When Ca3TeO6 [P21/c] is calculated with hybrid DFT (HSE06), the clamped-ion dielectric permittivity ε(∞) is 3.29, the refr. index is 1.81, the birefringence is 0.018, the electronic zero-frequency reflectivity R(0) is 0.084 and the electronic contribution to the polarizability is 13.4 Å³ per formula unit.